When rock salt strontium telluride is calculated with DFT (PBE), the atomic volume is 38.2 Å3/atom.
When Rb3AgBr4 in Pm-3m is calculated with DFT (PBEsol), the atomic volume is 35.3 Å3/atom.